DFT results

Crystal  Symmetry  Case  Method  Remark  Result
OH-terminated α-cristobalite SiO2(101) with 4.9 single Si-OH groups per nm²  -  band of the skeletal bend at C bonded to Mo and O (mixed with the skeletal bend at Mo bonded to five C and O; torsion of OH bonded to Si; the 4th highest in wavenumber of 4 such; one mode per cell) at the reacting site after the step Mo(CO)6 → Mo(CO)5* + CO, cell covering 1.6 square nanometres  rev-vdW-DF2  such values missed their lab check in r2SCAN+rVV10; the product may have lower forms; less sure, as it couples to atoms that were held  harmonic wavenumber 317 cm-1
a-Si3N4 with 4.3 NH2 sites/nm² and 4.3 NH sites/nm²  -  gain peak (mostly the antisymmetric C-H stretch of CH3 bonded to Si) in the infrared difference spectrum (after less before, reacting groups only, field normal to the surface, 20 cm-1 line width) of the step N-H* + SiMe3(NMe2) → N-SiMe3* + HNMe2, cell covering 1.2 square nanometres  r2SCAN+rVV10  such values missed their lab check in r2SCAN+rVV10; one small patch, and a learned potential made the glass; the product may have lower forms  harmonic wavenumber 3077 cm-1
clean Mo(110)  -  band of the C-H stretch of CH2 bonded to C and three Mo (the higher in wavenumber of 2 such; one mode per cell) at the reacting site after the step Et* → CH2=CH2* + H* (earlier: Et is adsorbed alone), cell covering 1.1 square nanometres  r2SCAN+rVV10  such values missed their lab check in r2SCAN+rVV10; the product may have lower forms  harmonic wavenumber 3012 cm-1; anharmonic wavenumber (Morse estimate) 2874 cm-1; harmonic wavenumber with D in place of H 2213 cm-1
o-hafnium(IV) oxide  Pca2_1  Si atom occupying a Hf lattice site next to the O self-interstitial, charge +2, at a 3-fold site of O, C1 symmetry, local vibrational mode: the 4th highest of 4, mainly a stretch of O-O  DFT (r2SCAN)  its lab check passed, but had no case like this  harmonic wavenumber 836 cm-1; harmonic wavenumber (¹⁸O in place of ¹⁶O at both of the defect's O) 816 cm-1; harmonic wavenumber (¹⁸O in place of ¹⁶O at an O 1.49 Å from the defect's O) 814 cm-1
iridium(111) carrying a quarter monolayer of oxygen in fcc hollows, (2×2)  -  band of the umbrella of CH3 bonded to Pt (the lower in wavenumber of 2 such; 2 modes per cell) at the reacting site after the step Pt(MeCp)Me3 → C9H15Pt* + H* (Pt(MeCp)Me3 dissociates at a C-H bond of the ring's methyl), cell covering 1.0 square nanometres  rev-vdW-DF2  such values missed their lab check in r2SCAN+rVV10; the product may have lower forms  harmonic wavenumber (intensity-weighted mean) 1204 cm-1
wurtzite GaN  P63mc  Ge on Ga's site next to interstitial F, charge 0, Cs symmetry, local vibrational mode: the 7th highest of 8 found about its light atoms, in a phonon gap  DFT (r2SCAN)  its lab check passed, but had no case like this; further local modes may be missing  harmonic wavenumber 396 cm-1
hexagonal lanthanum sesquioxide  -  N atom occupying an O lattice site next to a Si atom occupying a La lattice site, charge 0, at a 4-fold site of O, C1 but nearly Cs symmetry, local vibrational mode: the 2nd highest of 5  PBEsol at r2SCAN's lattice  its lab check passed, but had no case like this  harmonic wavenumber 764 cm-1
amorphous InGaZnO4 with 6.9 OH per nm²  -  band of the bend of OH bonded to Ga and In (mixed with the bend of OH bonded to two Zn; the 3rd highest in wavenumber of 4 such; one mode per cell) at the reacting site after the step O-H* + WF6 → O-WF5* + HF, 1.2 nm² cell  DFT (PBEsol)  such values missed their lab check in r2SCAN+rVV10; one small patch, and a learned potential made the glass; the product may have lower forms  harmonic wavenumber 887 cm-1
H-terminated Si(100)-(2×1) (one H per dimer atom)  -  band of the skeletal bend at CH bonded to two C and Ru (mixed with the skeletal bend at Ru bonded to five C and two Si; bend of CH bonded to two C and Ru; the higher in wavenumber of 2 such; one mode per cell) at the reacting site after the step Si-H* + Ru(EtCp)(dmpd) → Si-Ru(EtCp)* + Hdmpd (dmpd = 2,4-dimethylpentadienyl), cell covering 1.2 square nanometres  r2SCAN+rVV10  the product may have lower forms  harmonic wavenumber 831 cm-1
pristine β-Ga2O3(010)  -  band of the skeletal bend at N bonded to two C and two Ga (mixed with the Ga-N stretch of N bonded to two C and two Ga; skeletal bend at Ga bonded to N and three O; one mode per cell) at the reacting site after the step SiMe3(NMe2) → SiMe3* + NMe2*, cell covering 1.4 square nanometres  DFT (PBEsol)  such values missed their lab check in r2SCAN+rVV10; the product may have lower forms  harmonic wavenumber 503 cm-1
(2×2)-O/Ru(0001), 0.25 ML in hcp hollow sites  -  band of the C-C stretch of CH bonded to two C and Ru (mixed with the bend of CH bonded to two C and Ru; skeletal bend at Ru bonded to two C and 9 Ru; the 4th highest in wavenumber of 4 such; one mode per cell) at the reacting site after the step RuCp2 → Ru(C5H5)* + C5H5*, cell covering 1.0 square nanometres  rev-vdW-DF2  such values missed their lab check in r2SCAN+rVV10; another conformer than in r2SCAN+rVV10; the product may have lower forms  harmonic wavenumber 992 cm-1
wurtzite AlN  P63mc  Zr on Al's site next to interstitial H, charge -1, Cs symmetry, local vibrational mode: the 3rd highest of 3  DFT (r2SCAN)  -  harmonic wavenumber 1235 cm-1; harmonic wavenumber (D in place of the defect's H) 913 cm-1
ordered Hf0.5Zr0.5O2  Pc  Si atom occupying a Hf lattice site next to a Sr atom occupying a Hf lattice site, polar orthorhombic phase, Hf and Zr in alternate (001) planes, charge -2, C1 symmetry, local vibrational mode: the 2nd highest of 3  RPBE at r2SCAN's lattice  its lab check passed, but had no case like this  harmonic wavenumber 810 cm-1
Ge(100)-(2×1), with one SH and one H on each dimer, and every SH on the same side of the row  -  band of the rock of CH3 bonded to Si (the highest in wavenumber of 3 such; 3 modes per cell) at the reacting site after the step S-H* + SiMe3(NMe2) → S-SiMe3* + HNMe2, 1.3 nm² cell  r2SCAN+rVV10  the product may have lower forms  harmonic wavenumber (intensity-weighted mean) 852 cm-1; harmonic wavenumber with D in place of H 719 cm-1
bare m-ZrO2(-111)  -  band of the symmetric Si-C stretch of CH3 bonded to Si (one mode per cell) at the reacting site after the step SiMe3(NMe2) → SiMe3* + NMe2*, cell covering 1.3 square nanometres  r2SCAN+rVV10  such values missed their lab check in r2SCAN+rVV10; the product may have lower forms  harmonic wavenumber 622 cm-1; harmonic wavenumber with D in place of H 550 cm-1
cubic Y2O3  Ia-3  interstitial H next to interstitial H, charge 0, C1 symmetry, local vibrational mode: the 3rd highest of 6  HSE06 at r2SCAN's lattice  the structure may be metastable in r2SCAN  harmonic wavenumber 1138 cm-1